DFT results

Si(001)/SiO2 system, Si dangling bond (backed by three Si, a model of the Pb1 centre) with added Cl near the interface, distance from interface 2 into the Si: 0.7 Å
functional: HSE06
remark: one site in one model; the site was built around H, so may be tight; a lower structure may be missing; not checked against measurements
energy change on passivation, with atoms exchanged with Cl2 molecules and the Fermi level at the centre of the silicon band gap (negative if energy is released): -2.31 eV
energy of the passivation reaction consuming HCl and liberating 1/2 H2, for a Fermi level in the middle of the Si gap (negative values exothermic): -1.33 eV

Ge(110) slab with H atoms on the remaining surface sites, loss peak (mostly the Ge-H stretch of GeH bonded to three Ge) in the infrared difference spectrum (after less before, reacting groups only, field normal to the surface, 20 cm-1 line width) of the step PH3(g) → PH2* + H* (at two bonded surface atoms (bare Ge and bare Ge)), lateral cell size 1.4 nm²
functional: r²SCAN+rVV10
remark: the product may have lower forms
harmonic frequency: 2019 1/cm

the gas-phase dissociative electron attachment e⁻ + GeH2(NH2)2 → GeH2(NH2) + NH2⁻
functional: PBE0-D3(BJ)//ωB97X-D3(BJ)
remark: not checked against measurements
thermochemical reaction threshold ΔE(0 K): 2.91 eV

wurtzite AlN with 16.7% Sc on the cation sublattice, (0001) film, equibiaxial strain -1%, one SQS realization, cell contents Al40Sc8N48
functional: LDA
remark: the same calculation in HSE06 missed its lab check
calculated Eg (counting any defect levels): 3.90 eV

Al in place of Hf paired with a vacancy of O at the 180° domain wall on (110) in polar orthorhombic (Pca21) HfO2, with the tetragonal pattern reversed and the polar layers in register, charge +1, defect at (0, 0, 0) and (0.25, -0.25, 0.25) of the non-polar parent's cell, 3-fold O site, one defect per 73 Å² of wall, wall moving with oxygen crossing the cation plane
functional: r²SCAN+rVV10
remark: not checked against measurements; depends on the cell's width; an upper bound; uncorrected for its images' field, which can attract the wall
domain-wall step barrier through the defect, easier direction: 0.223 eV
Ea for the wall step through the defect, harder direction: 0.919 eV
overall activation energy for the domain wall to cross the defect, easier direction: 1.047 eV
Ea for domain-wall motion past the defect (overall, hard direction): 1.047 eV

H2 adsorbed on the Rh(111) surface
functional: RPBE//rev-vdW-DF2
remark: the same calculation in rev-vdW-DF2 missed its lab check on binding energies
ΔG of adsorption at 200 °C and a pressure of 10 Pa, harmonic adsorbate model: 0.68 eV
ΔG of adsorption at 300 °C and a pressure of 10 Pa, harmonic adsorbate model: 0.87 eV
ΔG of adsorption at 400 °C and a pressure of 10 Pa, harmonic adsorbate model: 1.05 eV

2H-MoSe2, point defect Zr_Mo
functional: HSE06
ZPL (h⁺ capture at q = -2): 0.71 eV
reorganization energy for hole capture by the q = -2 defect: 0.04 eV
emission maximum assuming radiative hole capture by a center of charge -2: 0.67 eV
emission linewidth at room temperature for hole capture by the -2 charge state: 0.11 eV

reaction NbH3Cp2* → NbH2Cp2* + H* on Si-terminated NbSi2(10-12)
functional: harmonic transition-state theory on rev-vdW-DF2
remark: this method missed its lab check on barriers; the surface itself rearranges
log10 of the forward rate coefficient in s⁻¹ at 200 °C: 10.2
log10 of the forward rate coefficient in s⁻¹ at 300 °C: 10.6
log10 of the forward rate coefficient in s⁻¹ at 400 °C: 10.8
log₁₀(k_−1/s⁻¹), reverse step, per site with θ = 1 for each reacting adsorbate, T = 300 °C: 1.5
log10 of the reactive sticking coefficient at 300 °C: 0.0

W [Im-3m], freestanding (110) thin film (t = 1.12 nm), number of atomic layers N = 5
functional: RPBE on rescaled r²SCAN geometries
remark: not checked against measurements
per-atom excess energy E_exc vs. bulk (0 K): 0.564 eV/atom
effective surface energy γ_eff at 0 K (excess energy per nominal area): 3.12 J m⁻²

bare Mo(110), HfCl4 adsorbed on a full inhibitor layer of butanal (bound by butanal → C4H7O* + ½ H2; 5.9 per nm²), 1.54 nm² cell
functional: transition-state theory on r²SCAN+rVV10
remark: not checked against measurements; with estimated vibrations
Arrhenius activation energy for molecular desorption (250 °C): 0.39 eV
log10 of the pre-exponential factor for molecular desorption in s⁻¹ at 250 °C: 16.5
log10 of the molecular desorption rate constant in s⁻¹ at 150 °C: 11.8
log10 of the molecular desorption rate constant in s⁻¹ at 250 °C: 12.7

gaseous (SiH2O)3, name: cyclotrisiloxane
functional: ωB97M-V//ωB97X-D3(BJ)
VIE: 10.79 eV
adiabatic IP: 10.47 eV

clean Ru(0001) surface, reaction RuO4 → RuO3* + O* at a full inhibitor layer of thiophene (bound by thiophene → C4H4S*; 2.5 per nm²), surface cell area 1.57 nm², p = 10 Pa
functional: transition-state theory on rev-vdW-DF2//r²SCAN+rVV10
remark: not checked against measurements; an unconfirmed saddle; other bonds change too; with estimated vibrations
log10 of the backward rate constant (s⁻¹) at 250 °C: 4.5

gaseous Ta(NtBu)F2, name: (tert-butylimido)difluorotantalum
functional: PBE0-D3(BJ)//ωB97X-D3(BJ)
remark: not checked against measurements
VIE: 8.38 eV
adiabatic IP: 7.82 eV
VEA: 1.27 eV
adiabatic electron affinity: 1.30 eV
E(neutral) − E(anion) at the anion's equilibrium geometry: 1.38 eV

MoOBr3 adsorbed on Si-terminated tetragonal MoSi2(112)
functional: RPBE//rev-vdW-DF2
remark: the same calculation in rev-vdW-DF2 missed its lab check; some starts fell apart, so it may be short-lived
chemisorption or physisorption energy (negative if bound): -1.96 eV
formation energy relative to Mo(s), HBr(g), H2O(g) and H2(g): -2.88 eV

amorphous In-Ga-Zn-O (In:Ga:Zn = 4:1:1), O atom (neighbours Ga at 1.91 Å (which has 4 O), Zn at 2.04 Å (4 O), In at 2.14 Å (5 O), In at 2.21 Å (6 O); 3.8 Å from the defect) at an O vacancy (charge +2; the missing O was bonded to 2 In, 1 Ga and 1 Zn; nearest metals Ga at 2.3 Å, In at 2.3 Å, In at 2.5 Å, Zn at 2.7 Å and In at 3.6 Å), smeared by 1 eV, energy axis anchored to the peak position measured for ZnO
functional: r²SCAN with a full core hole
remark: such values missed their lab check; a learned potential made the glass; includes a lasting rearrangement of the glass
photon energy at which the O K-edge absorption cross section first reaches 0.25 Mb: 532.31 eV
center of mass of the O K-edge XAS spectrum between 528 and 548 eV: 538.77 eV
energy position of peak 1 of 3 in the O K-edge X-ray absorption near-edge structure: 534.0 eV
O K-edge absorption peak energy (2nd of 3 peaks): 540.3 eV
photon energy at the 3rd of 3 O K-edge absorption maxima: 545.0 eV

SiOCH, modeled as methylated amorphous SiO2 with 2.8 Si-CH3 and 1.4 OH per nm², SiH2I2 adsorbed, lateral cell area: 1.45 nm²
functional: transition-state theory on ωB97M-V//r²SCAN+rVV10
remark: not checked against measurements; one patch of a glass that a learned potential made; the slab may have a lower form
Arrhenius activation energy for molecular desorption (250 °C): 0.54 eV
log10 of the molecular desorption rate constant in s⁻¹ at 150 °C: 10.5
log10 of the molecular desorption rate constant in s⁻¹ at 250 °C: 11.8
log10 of the molecular desorption rate constant in s⁻¹ at 350 °C: 12.6
log10 of the molecular desorption rate constant in s⁻¹ at 450 °C: 13.2

the transition state of the gas-phase ligand exchange Ni(CH2CHCH2)2 + Zn(C2H5)2 → Ni(CH2CHCH2)(C2H5) + Zn(CH2CHCH2)(C2H5), singlet path
functional: ωB97X-D3(BJ)
abs(ν_imag): 86 1/cm
d(Ni–Zn) of the additional bond between the reactants: 2.34 angstrom
bond order (Mayer) of the additional Ni···Zn bonding interaction between the reactants: 0.21
d(C–Zn) of the additional bond between the reactants: 2.86 angstrom
bond order (Mayer) of the additional C···Zn bonding interaction between the reactants: 0.12
Hirshfeld charge of the first reactant fragment: 0.01 e

Ge-doped tetragonal ZrO2 (P42/nmc) with 12.5% of the cation sites substituted, stress-free, Zr28Ge4O64 SQS supercell, one configuration
functional: PBEsol
remark: the same calculation in r2SCAN+rVV10 missed its lab check; the monoclinic phase is strongly distorted; the tetragonal cell is distorted, and is tetragonal only on average
energy relative to the monoclinic phase: 0.0 meV per formula unit

CClBr3 → CClBr2 + Br (gas phase)
functional: PBE0-D3(BJ)//ωB97X-D3(BJ)
remark: not checked against measurements
ΔE_diss(0 K): 2.15 eV

isolated neutral Ar–Sb atom pair, lowest-lying state found, classical elastic scattering, repulsive part of the interaction, vs. relative kinetic energy
functional: scalar-relativistic CCSD(T)
remark: not checked against measurements
momentum-transfer cross section at 100 eV: 4.73 Å²
momentum-transfer cross section at 300 eV: 2.76 Å²
momentum-transfer cross section at 1000 eV: 1.40 Å²
momentum-transfer cross section at 3000 eV: 0.683 Å²

dissociative electron ionisation of an isolated Hf(NH2)4 molecule into Hf(NH2)3⁺, neutral NH2 and 2 outgoing electrons
functional: B2GP-PLYP-D3(BJ)//ωB97X-D3(BJ)
remark: not checked against measurements
thermochemical reaction threshold ΔE(0 K): 10.37 eV

gas-phase dissociation AsH(vinyl)⁻ → AsH⁻ + C2H3
functional: ωB97M-V//ωB97X-D3(BJ)
remark: not checked against measurements
dissociation energy (T = 0 K): 3.19 eV

gas-phase reaction Ga(NH2)2(NMe2) → Ga(NH2)2 + NMe2
functional: r²SCAN-D4//PBE0-D3(BJ)
remark: not checked against measurements
bond dissociation energy at 298 K (as an enthalpy): 285.8 kJ/mol

second intermediate in the aqueous cleavage of the B-N bond of B(OH)2-NHB(NH2)2 (a cluster model of boron nitride) by F⁻, 3 further explicit waters, etchant at 1 mol/L, associative path; at this point: adduct
functional: B3LYP-D4/C-PCM
internuclear distance of the scissile B–N bond to the leaving group: 1.656 angstrom
B–F bond distance (new bond): 1.438 angstrom
angle subtended at the central atom by the added group and the leaving group: 104 deg